{"formula": "Ac2NiO4", "sg": "I4/mmm", "xc": "r2SCAN+U+rVV10", "formation energy [eV per atom]": -3.02}
{"formula": "monoclinic CuFeSSe", "sg": "No. 3", "xc": "r²SCAN", "formation energy [eV per atom]": -0.45}
{"formula": "rhombohedral copper chromium diselenide", "sg": "No. 160", "xc": "r²SCAN", "formation energy [eV per atom]": -0.58}
{"formula": "trigonal F6Pb2Zn", "sg": "No. 164", "xc": "HSE", "formation energy [eV per atom]": -2.35}
{"formula": "tetragonal BaFRhSn", "sg": "No. 129", "xc": "r²SCAN", "formation energy [eV per atom]": -1.96}
{"formula": "orthorhombic BCrO4Pb", "sg": "No. 62", "xc": "r²SCAN", "formation energy [eV per atom]": -2.21}
{"formula": "rhombohedral CaF6Sn", "sg": "No. 148", "xc": "r2SCAN0", "formation energy [eV per atom]": -3.40}
{"formula": "layered perovskite La2Li2O10Ti3", "xc": "GGA-PBEsol", "formation energy [eV per atom]": -3.16}
{"formula": "orthorhombic Ba2Nb3O10Rb", "sg": "No. 63", "xc": "r²SCAN", "formation energy [eV per atom]": -3.02}
{"formula": "cubic MnN4Ta2", "sg": "No. 227", "xc": "r²SCAN", "formation energy [eV per atom]": -1.07}
{"formula": "hexagonal NiZnZr", "sg": "No. 189", "xc": "GGA-PBE", "formation energy [eV per atom]": -0.45}
{"formula": "FeSeS", "sg": "P21/c", "case": "no spin", "xc": "r²SCAN", "formation energy [eV per atom]": -0.33}